Calculated properties

In2GaAlO6 (R3, no. 146)
functional: SevenNet-0+D3(BJ) (machine-learned potential)
lowest optical phonon at the zone centre (negative if imaginary): 132.2 cm⁻¹

HgCd2STe2 (P3m1, no. 156)
functional: GGA-PBE
lowest optical phonon at the zone centre (negative if imaginary): 21.02 cm⁻¹

SbNiO3 (R3)
functional: MACE-MPA-0 (machine-learned potential)
lowest optical phonon at the zone centre (negative if imaginary): 108.1 cm⁻¹

HfSeO, sheet, +1% biaxial strain in its plane
functional: CHGNet 0.3.0+D3(BJ) (machine-learned potential)
lowest optical phonon at the zone centre (negative if imaginary): 111.2 cm⁻¹

elpasolite Cs2LiLaCl6, lattice fixed to that of Cs2LiYCl6
functional: GGA-PBE
lowest optical phonon at the zone centre (negative if imaginary): 20.43 cm⁻¹
mean electronic relative permittivity: 2.962

Ni2PAs (P-6m2, no. 187), +2% equibiaxial strain in (0001)
functional: PET-OMAD-S (machine-learned potential)
lowest optical phonon at the zone centre (negative if imaginary): 112.9 cm⁻¹

Pb2GaSbO6 (P4/mmm)
functional: PET-OMat-S (machine-learned potential)
lowest optical phonon at the zone centre (negative if imaginary): -63.40 cm⁻¹

Al2SeS (P-6m2, no. 187)
functional: PBE+D3(BJ)
lowest optical phonon at the zone centre (negative if imaginary): 23.78 cm⁻¹
mean electronic relative permittivity: 6.363